PBEsol+D3(BJ) run on SiSSe [P3m1, trigonal], nanosheet, layer count 1 (remark: doubtful) finished: hole effective mass mh* harmonically averaged over directions = 0.386 m₀
DFT-PBEsol run on CdCrTe₂ [R3m, rhombohedral] finished: magnetization M = 1.00 μ_B/atom